DFT results

one hydrogen atom at an oxygen vacancy site in a-InGaZnO₄ (cooling rate of 270 K/ps), mean over 4 sites with 1 In + 1 Ga + 2 Zn around the site by HSE06 hybrid DFT (remark: a learned potential made the glass; not checked against measurements; the RPA puts such levels lower in energy; leaves out sites that trap nothing; some of its traps are shallow in r2SCAN, and may ionise in a larger cell) -> EC − ε(+1/-1) after any downhill hop in each charge state -0.83 eV